DFT results

compound & space group & case & method & result \\
\hline
WC-type ruthenium monoboride & - & - & PBEsol+DMFT & max. long-lived d moment (PM state) 0.072 Bohr magnetons; highest instantaneous on-site magnetic moment of the d electrons 1.508 Bohr magnetons; quasiparticle mass enhancement 1.133 \\
Pt5Ni7 & Pmmm & - & PBEsol+DMFT & max. long-lived d moment (PM state) 0.369 Bohr magnetons; highest instantaneous on-site magnetic moment of the d electrons 1.063 Bohr magnetons; quasiparticle mass enhancement 1.829 \\
FeIr4In3 & P4/mmm & +1.2% biaxial strain in the (001) plane & PBEsol+DMFT & max. long-lived d moment (PM state) 2.894 Bohr magnetons; highest instantaneous on-site magnetic moment of the d electrons 3.036 Bohr magnetons \\
VTiMoS6 & P3m1, no. 156 & in the unit cell of WTiMoS6 & PBEsol+DMFT & max. long-lived d moment (PM state) 0.511 Bohr magnetons; highest instantaneous on-site magnetic moment of the d electrons 1.822 Bohr magnetons; quasiparticle mass enhancement 1.483 \\
GdMn2Si2 & I4/mmm, no. 139 & - & PBEsol+DMFT & max. long-lived d moment (PM state) 1.834 Bohr magnetons; highest instantaneous on-site magnetic moment of the d electrons 2.552 Bohr magnetons \\
Fe2Ir2Co2GaSi & P-4m2, no. 115 & - & PBEsol+DMFT & max. long-lived d moment (PM state) 2.604 Bohr magnetons; highest instantaneous on-site magnetic moment of the d electrons 2.801 Bohr magnetons \\
Co4Al3Si & P4/mmm, no. 123 & at 10 GPa & PBEsol+DMFT & max. long-lived d moment (PM state) 0.230 Bohr magnetons; highest instantaneous on-site magnetic moment of the d electrons 1.307 Bohr magnetons; quasiparticle mass enhancement 1.444 \\
V2Si & I4/mcm, no. 140 & - & PBEsol+DMFT & max. long-lived d moment (PM state) 0.282 Bohr magnetons; highest instantaneous on-site magnetic moment of the d electrons 1.907 Bohr magnetons; quasiparticle mass enhancement 1.335 \\